Computed values

formula; symmetry; system; theory; result
CuPt-ordered In0.5Ga0.5Sb(11-20) surface; -; 6.7 Å slab; PBE; ionisation energy 4.55 eV
HfSSe; P3m1; sheet, 3 layers; HSE06@PBE; theoretical band gap E_g 1.42 eV